Simulation summary

At the r2SCAN on HSE06 geometries level, a complex of interstitial Si and B at a substitutional site (Si_i–B_Si) in silicon (Si) (charge 0, spin 1/2, about Cs symmetry, nucleus: Si with 4 Si at 2.34 to 2.35 Å, 3.48 Å from the atom with the most spin, mean of 2 alike) (remark: this charge is never the stable one) shows a Voronoi spin population of the atom of 0.031 electrons.